formula; symmetry; case; theory; result; lab value
AlK₂ICl₄; No. 57; -; r²SCAN+rVV10; "density 2.40 g/cm³; energy above competing phases 33 meV/atom; cohesive energy 3.49 eV/atom"; -
magnesium oxide Mg₁₂O₁₁; No. 123; -; r2SCAN; "density 3.45 g/cm³; energy above competing phases 49 meV/atom; cohesive energy 5.05 eV/atom; states at Fermi level 0.02 per eV per atom"; -
InCuGeSe₄; No. 82; -; r²SCAN+rVV10; "density 5.35 g/cm³; energy above competing phases -4 meV/atom; cohesive energy 3.54 eV/atom"; -
dysprosium(III) sulfide (Dy₂S₃); No. 62; -; r2SCAN; "density 6.52 g/cm³; energy above competing phases 14 meV/atom"; density = 6.5 g/cm³ (type A)
strontium manganese tantalum oxide Sr₂MnTaO₆; No. 87; -; r2SCAN; "density 6.75 g/cm³; energy above competing phases -22 meV/atom; cohesive energy 6.23 eV/atom"; -
cesium rubidium magnesium fluoride CsRb₃MgF₆; No. 167; -; r2SCAN; "density 4.03 g/cm³; energy above competing phases 45 meV/atom; cohesive energy 4.04 eV/atom"; -
silver niobium oxide Ag₅Nb₈O₂₄; No. 16; -; r2SCAN; "density 5.91 g/cm³; cohesive energy 5.83 eV/atom; states at Fermi level 0.226 per eV per atom"; -
ReRh; Pnma; no spin; r2SCAN; "density 17.09 g/cm³; cohesive energy 6.59 eV/atom; states at Fermi level 0.596 per eV per atom"; -